Calculated properties

| Crystal | Case | Method | Remark | Result |
|---|---|---|---|---|
| vacuum-separated HfO2 (001) slab containing 6 cation planes and constructed from the non-centrosymmetric orthorhombic structure (space group Pca2_1) | polar c axis, +1.5% in-plane biaxial strain, 1 OH⁻ on the P+ face and 1 H⁺ on the P− face per 27 Å² | r2SCAN+rVV10 | not checked against measurements; sensitive to the arrangement of H; the k-mesh can miss a band edge | ionization energy at the positive polar face 6.66 eV; ionization energy (IE) at the face with negative polarization charge 6.37 eV; electron affinity of the positive polar surface 2.66 eV; electron affinity of the negative polar surface 2.37 eV; calculated energy band gap (counting any surface states) 4.00 eV |
| vacuum-separated ZrO2 (110) slab containing 8 cation planes and constructed from the non-centrosymmetric orthorhombic structure (space group Pca2_1) | polar axis along [001], (1×2) surface cell, no adsorbates | r2SCAN+rVV10 | not checked against measurements; the k-mesh can miss a band edge | average ionization potential of the two surfaces 5.83 eV; E_vac − E_CBM averaged over both faces 1.84 eV; calculated energy band gap (counting any surface states) 3.99 eV |
| freestanding (100)-oriented nonpolar Pbcn Hf0.5Zr0.5O2 thin film with a thickness of 8 cation layers | 4.9 x 5.7 x 5.2 Å reference cell for hkl, interleaved Hf and Zr planes, uncovered surfaces | one-shot HSE06 on r2SCAN+rVV10 orbitals and geometries | not checked against measurements; the k-mesh can miss a band edge | average ionization potential of the two surfaces 8.34 eV; E_vac − E_CBM averaged over both faces 2.68 eV; calculated energy band gap (counting any surface states) 5.66 eV |